First-principles data

- (101)-oriented alpha-cristobalite SiO2 with 4.9 Q3 Si-OH surface sites per nm², band of the O-H stretch of weakly hydrogen-bonded OH bonded to Si (2 modes per cell) at the reacting site before the step O-H* + SiMe3Cl → O-SiMe2Cl* + CH4, slab model with a cell area of 1.6 nm²: r²SCAN+rVV10 (remark: such values missed their lab check in r2SCAN+rVV10) harmonic wavenumber (intensity-weighted mean) 3696 cm-1, harmonic wavenumber with D in place of H 2692 cm-1
- a free-standing (111) film of 3 cation layers cut from polar orthorhombic (Pca21) HfO2, polar axis c, bare: r²SCAN+rVV10 (remark: not checked against measurements; includes the effect of the field from its faces' net charge) excess stress per face along the cell's 7.11 Å edge (positive if tensile) 3.62 N/m, excess stress per face perpendicular to the cell's 7.11 Å edge (positive if tensile) 3.11 N/m, magnitude of the shear excess stress per face along the cell's 7.11 Å edge 0.22 N/m
- InGaZnO4 (indium gallium zinc oxide) (space group #10), Se atom occupying an O lattice site, cations ordered, energetically most favourable configuration at each charge: DFT-HSE06 (remark: not checked against measurements) change in formation energy at a hydrostatic volume change of -1.5% (charge +2, Fermi level at the valence band top) 378 meV, change in formation energy at a hydrostatic volume change of +1.5% (charge +2, Fermi level at the valence band top) -398 meV, change in formation energy at -2% biaxial strain in the (001) plane (charge +2, Fermi level at the valence band top) -127 meV, change in formation energy at +2% biaxial strain in the (001) plane (charge +2, Fermi level at the valence band top) -40 meV, change in formation energy at -1% strain under uniaxial stress along [100] (charge +2, Fermi level at the valence band top) 1 meV, change in formation energy at +1% strain under uniaxial stress along [100] (charge +2, Fermi level at the valence band top) -6 meV
- pristine Mo(110), surface Mo atom (bonded to 10 Mo, and to Cl and Ti of the adsorbate; level with the adsorbate-free surface's top heavy atom; one of 4 alike) beside reacted TiCl4 (split into Cl2Ti (on Mo) and 2 × Cl (on Mo)), surface concentration Γ = 0.89 nm⁻²: r²SCAN ΔSCF on r²SCAN+rVV10 geometries (remark: its lab check passed, but had no case like this; other products may be lower) core-level Mo 3d5/2 binding energy (from the Fermi level, calibrated to one measured line) 227.65 eV, core-level Mo 3d5/2 binding-energy shift (relative to the substrate's own line) -0.25 eV, initial-state part of the Mo 3d5/2 shift (relative to the substrate's own line) -0.19 eV, final-state (screening) part of the Mo 3d5/2 shift (relative to the substrate's own line) -0.06 eV
- W(CO)6 on β-Si3N4(0001) with surface coverages of 6.0 NH2/nm² and 6.0 NH/nm², coverage 0.67 per nm², reacted: WC6H2NO6 (with NH2 from the surface, on Si): r²SCAN+rVV10 (remark: not checked against measurements; other products may be lower) reactive adsorption energy from the gas (negative if exothermic) -0.48 eV
- W (space group #229), free-standing (100) slab, 0.48 nm thick,, 3 monolayers, 300 K, transport along [011]: PBEsol + non-self-consistent spin-orbit coupling on rescaled r²SCAN geometries (remark: not checked against measurements; functionals differ widely on its moments; run without spin, though it may be magnetic) ballistic conductance per width (Fermi level shifted by -0.2 eV) 8.04 G₀/nm, ballistic conductance per width (Fermi level shifted by -0.1 eV) 8.25 G₀/nm, ballistic conductance per width (Fermi level shifted by +0.1 eV) 9.35 G₀/nm, ballistic conductance per width (Fermi level shifted by +0.2 eV) 9.36 G₀/nm
- reaction Ru(CH2CHCHCH2)(PhEt)* → Ru(CH2CHCHCH2)* + PhEt* on Ru(0001) precovered with 10.1 H per nm², 1.59 nm² cell, PhEt: ethylbenzene: harmonic transition-state theory on optB88-vdW//rev-vdW-DF2 (remark: the same calculation in rev-vdW-DF2 missed its lab check on clean surfaces' barriers; the barrier may be far too high, as the path may not begin at the reactant's lowest pose; the search may have missed a lower arrangement of the layer; may be too fast, as any rise to the separated fragments isn't counted) log10 of the forward rate constant in s⁻¹ (200 °C) 8.7, log10 of the forward rate constant in s⁻¹ (300 °C) 9.5, log10 of the forward rate constant in s⁻¹ (400 °C) 10.0, log10 of the reaction probability per collision from the gas (300 °C, if the layer doesn't block it) 0.0
- α-Al2O3 (space group R-3c), interstitial Si, in the lowest form on its migration path: DFT-r2SCAN (remark: not checked against measurements) lowest principal value of the elastic dipole (positive if it expands the crystal) (charge 0) 39.4 eV, middle principal value of the elastic dipole (positive if it expands the crystal) (charge 0) 39.4 eV, highest principal value of the elastic dipole (positive if it expands the crystal) (charge 0) 54.7 eV
- 4H-SiC (space group P63mc), Sb on C's site, 4H polytype, hexagonal (h) C site, charge +1, no free-carrier scattering, averaged over directions: HSE06 (partly with r²SCAN force constants) + T-matrix and Boltzmann transport (remark: the same calculation in r2SCAN missed its lab check on dopants that give free carriers; the defect's scattering is probably a little low; from a small supercell, whose images affect the defect strongly) lattice thermal conductivity at 300 K (1e17 defects/cm³) 464 W/(m K), lattice thermal conductivity at 300 K (1e18 defects/cm³) 422 W/(m K), lattice thermal conductivity at 300 K (1e19 defects/cm³) 316 W/(m K), lattice thermal conductivity at 300 K (1e20 defects/cm³) 151 W/(m K)
- intermetallic Y2Rh3Sn5 (space group #36), r2SCAN cell and atomic positions, with b > c > a: HSE06 + Boltzmann transport with a constant mean free path (remark: the same calculation in r2SCAN missed its lab check; so anisotropic that a polycrystal's value can lie far from the mean) ordinary weak-field Hall coefficient at 295 K (negative if electron-like) (field along a) 8.56 ×10⁻¹⁰ m³/C, ordinary weak-field Hall coefficient at 295 K (negative if electron-like) (field along b) 4.20 ×10⁻¹⁰ m³/C, ordinary weak-field Hall coefficient at 295 K (negative if electron-like) (field along c) 3.10 ×10⁻¹⁰ m³/C, ordinary weak-field Hall coefficient at 295 K (negative if electron-like) (averaged over directions) 5.28 ×10⁻¹⁰ m³/C
- diamond cubic Si, substitutional N impurity paired with an interstitial O atom, charge -1, C1 symmetry, local vibrational mode: the highest of 4, an asymmetric Si-O-Si stretch: RPBE at r²SCAN's lattice harmonic wavenumber (64-site cell, one k-point) 1039 cm-1